Computed values

Crystal	Symmetry	Method	Remark	Result	measured
tetragonal Nb4KO4F2	P4/mmm, no. 123	r2SCAN	-	volume 13.5 Å³/atom	-
tetragonal AlMnPt2	I4/mmm, no. 139	r2SCAN	the magnetic order is undecided	largest atomic moment 4.02 μB; magnetisation 0.00 T; size of the spin polarisation at Fermi level 0.00 %; lead of parallel spins over the best other order -2 meV per magnetic atom	-
monoclinic Sr2CuAs2O8	C2/m, no. 12	r2SCAN+U	-	formation energy -2.13 eV/atom	-
Fe7Co	Im-3m	PBEsol, at 300 K with vibrations	-	volume at 300 K with vibrations by PBEsol 11.03 Å³ per atom	-
orthorhombic ZnMg3S4	Pmn21, no. 31	r2SCAN+rVV10	-	shear modulus 23 GPa; Young's modulus 61 GPa	-
monoclinic Cu3LiGe	P21/m, no. 11	r2SCAN	-	calculated band gap 0.00 eV	-
tetragonal Ru2LuP2	I4/mmm, no. 139	G0W0@r2SCAN	-	lifetime of electrons at 2 eV by G0W0 9.8 fs; inelastic mean free path of electrons at 2 eV by G0W0 4.6 nm; inelastic mean free path of electrons at 5 eV by G0W0 1.2 nm; lifetime of holes at 2 eV by G0W0 8.3 fs; inelastic mean free path of holes at 2 eV by G0W0 2.7 nm	-
orthorhombic Li2GeTe3	Cmc21, no. 36	HSEsol, of the electrons alone, at long wavelengths	-	birefringence 0.234; refractive index 2.539	-
cubic NbN	-	r2SCAN	-	density 8.28 g/cm³; energy above competing phases 231 meV/atom; states at Fermi level 0.43 per eV per atom	density 8.4 g/cm³ (NaCl type)
rhombohedral AgTmO2	R-3m, no. 166	HSE06	4f levels left out	calculated least direct gap 4.36 eV	-
triclinic Sc2Ge2O7	P-1, no. 2	r2SCAN	-	net magnetic moment 0.00 μB/atom	-
sudovikovite (PtSe2)	-	r2SCAN+rVV10	-	density 9.19 g/cm³; energy above competing phases -106 meV/atom; cohesive energy 4.25 eV/atom; states at Fermi level 0.08 per eV per atom	density 9.53 g/cm³
FeGaGe	Fddd	r2SCAN	-	shear modulus 57 GPa; Young's modulus 139 GPa	-
chalcopyrite GaCuTe2	-	r2SCAN, of the electrons alone, at long wavelengths	-	birefringence 0.003; refractive index 3.418	refractive index 2.83 (at 2480 nm)
BiSc3Te2	R-3m	r2SCAN+D4	-	calculated band gap 0.00 eV	-
Y3Se4	C2/m	r2SCAN+rVV10	-	density 5.21 g/cm³; energy above competing phases 38 meV/atom; cohesive energy 5.55 eV/atom; states at Fermi level 0.21 per eV per atom	-